DFT results

## SrMnSn (P4/nmm), neutral Sr vacancy, 24-atom cell
r²SCAN results
remark: doubtful
net spin moment of the cell: 0.164 μB
largest spin moment on one atom: 4.340 μB

## ordered PbSe0.75Te0.25 (P4/mmm), Bi substituting for Te, sublattice concentration 1/4
SCAN results
remark: doubtful
net spin moment of the cell: 0.381 μB
largest spin moment on one atom: 0.074 μB

## Cs2SrMnBr6 (P-3m1), neutral Br vacancy, 30-atom cell
r²SCAN+rVV10 results
remark: doubtful: the run may have ended in a false, metastable or unconverged electronic or spin state
net spin moment of the cell: 14.01 μB
largest spin moment on one atom: 4.457 μB

## YGe2NbO8 (I-4m2), Bi substituting for Ge (site 1 of 2), sublattice concentration 1/6
SOGGA results
remark: doubtful
net spin moment of the cell: 0.108 μB
largest spin moment on one atom: 0.016 μB

## magnesium indium selenide (P-42m), neutral In monovacancy, supercell size: 28 atoms
r²SCAN results
net spin moment of the cell: 1 μB
largest spin moment on one atom: 0.153 μB

## Na2H4AlO4Cl (P4/nmm), neutral Cl interstitial, supercell size: 48 atoms
DFT-LDA results
net spin moment of the cell: 1 μB
largest spin moment on one atom: 0.430 μB

## W2CuYO8 (P2/c), Pb substituting for Cu, sublattice concentration 1/4
r²SCAN+rVV10 results
net spin moment of the cell: 1 μB
largest spin moment on one atom: 0.147 μB

## FeRbO6I (P312), neutral Ar in an interstitial position, supercell size: 27 atoms
GGA-PBEsol results
net spin moment of the cell: 6 μB
largest spin moment on one atom: 1.624 μB

## alpha-quartz germanium dioxide (P3121), vanadium substituting for Ge, sublattice concentration 1/9
GGA-PBEsol results
net spin moment of the cell: 1 μB
largest spin moment on one atom: 0.720 μB

## SnCdCu2Te4 (I-42m), Ti substituting for Cd, sublattice concentration 1/4
HSE results
remark: doubtful
net spin moment of the cell: 0.250 μB
largest spin moment on one atom: 0.752 μB

## paraelectric barium aluminate, Br substituting for O (5-fold site), doped with 12.5% bromine
r²SCAN+D3(BJ) results
net spin moment of the cell: 1 μB
largest spin moment on one atom: 0.069 μB

## triclinic copper tungstate, Ca substituting for W, sublattice concentration 1/4
r²SCAN+D3(BJ) results
remark: not the ground state
net spin moment of the cell: 2 μB
largest spin moment on one atom: 0.746 μB

## Hf2N2O (I4/mmm), As substituting for O, sublattice concentration 1/5
WC results
net spin moment of the cell: 1 μB
largest spin moment on one atom: 0.655 μB

## copper(I) tetracyanoborate (P-43m), Co substituting for Cu, sublattice concentration 1/4
PBEsol+SOC results
net spin moment of the cell: 1.997 μB
largest spin moment on one atom: 1.842 μB
largest orbital moment on one atom, in size: 0.425 μB

## Cu2SrO4 (I41/a), Pt substituting for Cu, sublattice concentration 1/8
TM results
net spin moment of the cell: 0.999 μB
largest spin moment on one atom: 0.457 μB

## silver tetracyanoborate (P-43m), Zn substituting for Ag, doped with 14.3% zinc
GGA-PBEsol results
net spin moment of the cell: 1 μB
largest spin moment on one atom: 0.040 μB